Calculated properties

| formula | space group | case | functional | remark | result |
|---|---|---|---|---|---|
| SrAu2In | R-3m | - | r2SCAN | - | density of electronic states g(E) within roughly 0.2 eV on either side of the Fermi level 0.428 states/eV per atom; average vF 9.165 10⁵ m/s; Drude plasma energy ħω_p averaged over directions 6.430 eV; Drude ħω_p (ab-plane component) 7.308 eV; c-axis Drude plasma frequency 4.151 eV; mean ρ0 × λ over crystal directions 12.08 10⁻¹⁶ Ω m² |
| CdNi4Sc | No. 216 | -2% uniaxial strain along [001] | PBEsol | - | density of electronic states g(E) within roughly 0.2 eV on either side of the Fermi level 0.682 states/eV per atom; E_strain 2.891 meV atom⁻¹; uniaxial tensile stress (negative in compression) -3.591 GPa |
| L12 Pd3Ti | - | +1.5% biaxial strain in the (111) plane | HSE06 | doubtful: the average over energy may be far from the value at the Fermi level itself, and can even change the other way | density of electronic states g(E) within roughly 0.2 eV on either side of the Fermi level 0.316 states/eV per atom |
| Ni2TiZr | No. 38 | on the lattice of ScZrNi2 | PBEsol | - | density of electronic states g(E) within roughly 0.2 eV on either side of the Fermi level 0.977 states/eV per atom; average vF 2.454 10⁵ m/s; Drude plasma energy ħω_p averaged over directions 3.610 eV; mean ρ0 × λ over crystal directions 10.93 10⁻¹⁶ Ω m² |
| C2In3 | No. 166 | - | r2SCAN+D3(BJ) | - | density of electronic states g(E) within roughly 0.2 eV on either side of the Fermi level 0.445 states/eV per atom |
| HfN4VZr2 | No. 47 | - | BEEF-vdW | - | density of electronic states g(E) within roughly 0.2 eV on either side of the Fermi level 0.508 states/eV per atom; largest single-site spin moment (m_max) 0.000 Bohr magnetons |
| Ir5Re | No. 65 | +3% biaxial strain in the (001) plane | LDA | - | density of electronic states g(E) within roughly 0.2 eV on either side of the Fermi level 0.818 states/eV per atom; E_strain 47.02 meV atom⁻¹; average of the two in-plane principal stresses (tension taken as positive) 17.23 GPa |
| AlAu5Cd | No. 123 | - | LDA | - | density of electronic states g(E) within roughly 0.2 eV on either side of the Fermi level 0.303 states/eV per atom |
| Hf2Mo | P4/mmm | - | HSE06 | - | density of electronic states g(E) within roughly 0.2 eV on either side of the Fermi level 1.149 states/eV per atom |
| Ca2InPd2 | No. 71 | - | HSE06 | - | density of electronic states g(E) within roughly 0.2 eV on either side of the Fermi level 0.426 states/eV per atom |
| Ta2NbAsP2 | Amm2 | -1% uniaxial strain along [001] | TM | - | density of electronic states g(E) within roughly 0.2 eV on either side of the Fermi level 0.157 states/eV per atom; E_strain 1.171 meV atom⁻¹; uniaxial tensile stress (negative in compression) -2.169 GPa |
| AsBi4Ga4In | No. 160 | on the lattice of InGa4AsSb4 | OFR2 | - | density of electronic states g(E) within roughly 0.2 eV on either side of the Fermi level 0.099 states/eV per atom |
| AgAlHfNi | No. 186 | - | WC | - | density of electronic states g(E) within roughly 0.2 eV on either side of the Fermi level 0.591 states/eV per atom |
| V2Ru3 | I4/mmm | - | r2SCAN+SOC | - | density of electronic states g(E) within roughly 0.2 eV on either side of the Fermi level 0.764 states/eV per atom |
| CaNi3Zn2 | P6/mmm | - | LDA | - | density of electronic states g(E) within roughly 0.2 eV on either side of the Fermi level 0.524 states/eV per atom |
| Cu3Ru | No. 47 | - | rSCAN | - | density of electronic states g(E) within roughly 0.2 eV on either side of the Fermi level 0.672 states/eV per atom; average vF 4.260 10⁵ m/s |